* LaCr3O6 (lanthanum chromium oxide) [R-3]: r2SCAN+U largest atomic moment 2.44 μB, magnetisation 0.00 T, lead of parallel spins over the best other order -40.3 meV per magnetic atom
* Ba2CeMoO6 [Fm-3m]: DFT-r2SCAN largest atomic moment 0.87 μB, magnetisation 0.15 T, lead of parallel spins over the best other order 83 meV per magnetic atom